[r2SCAN on HSE06 geometries] magnesia, Pt(Mg), charge -1, spin 1/2, about D4h symmetry, nucleus: Mg with 6 O at 1.89 to 2.14 Å, 4.34 Å from the atom with the most spin, mean of 2 alike: quadrupole coupling eQVzz/h of ²⁵Mg = -15.6 MHz, net spin on the atom (in its Voronoi cell) = -0.002 electrons